* Ca5Pu3N8 (space group #166): r²SCAN atomic volume 14.8 Å3/atom
* SrRhSb (space group #14): r2SCAN+rVV10 absorption cross section per unit volume of a small sphere in water from 400 to 700 nm 21 μm²/μm³, absorption cross section per unit volume of a small sphere in water from 700 to 1350 nm 6.0 μm²/μm³
* TaW4Mo (space group #11): r²SCAN distance between nearest tungsten atoms 2.71 Å, W–Mo nearest-neighbor distance 2.74 Å, Ta–Mo nearest-neighbor distance 2.75 Å
* La2YPd9 (space group #123): r²SCAN ρλ along the worst axis 31.3 ×10⁻¹⁶ Ω m²
* CrV2Te3Se (space group #8): r²SCAN DOS at the Fermi level (SOC included) 0.28 per eV per atom
* Pd6CuAg2 (space group #12): r²SCAN number of electrons in occupied 4d states per Pd atom 9.4, DOS-weighted average of E − EF over occupied Pd 4d states -2.31 eV, number of electrons in occupied 3d states per Cu atom 9.8, DOS-weighted average of E − EF over occupied Cu 3d states -1.83 eV, number of electrons in occupied 4d states per Ag atom 9.8, DOS-weighted average of E − EF over occupied Ag 4d states -4.24 eV
* Mg3AuSn (space group Pmma): r²SCAN PDOS(EF) of gold 5d orbitals per eV per atom of Au 0.040, PDOS(EF) of tin 5s orbitals per eV per atom of Sn 0.069, PDOS(EF) of tin 5p orbitals per eV per atom of Sn 0.46
* FeCo3B4 (space group Pm): r²SCAN ⟨V_Bader⟩(Fe) 8.6 Å^3, ⟨V_Bader⟩(Co) 8.7 Å^3, ⟨V_Bader⟩(B) 6.7 Å^3
* Pd7AuGe2 (space group #139): r²SCAN bare plasma frequency ωpl 4.91 eV, Fermi velocity vF (rms) 6.48 ×10⁵ m/s, ρ0 × λ 14.3 ×10⁻¹⁶ Ω m², plasma frequency along the direction where it is lowest 4.53 eV, maximum plasma energy ħω_p 5.10 eV, ρλ product along the best axis 13.9 ×10⁻¹⁶ Ω m²
* LiMnF4 (space group I41md): r2SCAN+U Curie temperature 20 K, mean-field transition temperature TMF 29 K, Weiss temperature 29 K, energy width of the spin-wave spectrum 7.1 meV, spin-wave stiffness constant D 8.9 meV Å², A_exch 0.21 pJ/m; vs observed: LiMnF4 (P21/c): Curie-Weiss temperature = -10 K (approximate value, sample not quite pure)
* Ba2SrReO6 (space group R-3): r²SCAN Nv at room temperature 5.6e+20 per cm³, splitting between the top valence band and the next same-spin band 2.58 eV, E_VBM − E_VBM(opposite spin) 2.58 eV
* Zr4Rh5Ir (space group #12): r²SCAN real permittivity ε′ at 633 nm 4.3, absorptive part ε2 of the complex permittivity for 633 nm light 25
* Sc3GaCN (space group #164): r²SCAN CIE L* 75, redness (a*) 0.00, CIE b* 17, chroma in the CIE L*a*b* colour space 17
* Nb5H4 (space group #87): r²SCAN interband part of Im ε(ω) at a photon energy of 3 eV 17, interband part of Im ε(ω) at a photon energy of 5 eV 10
* Y4NiRh2 (space group #166): r²SCAN absorption cross section per unit volume of a small sphere in water from 400 to 700 nm 21 μm²/μm³, absorption cross section per unit volume of a small sphere in water from 700 to 1350 nm 6.4 μm²/μm³
* ScHf4S8 (space group R-3m): r²SCAN formation energy per atom -1.87 eV/atom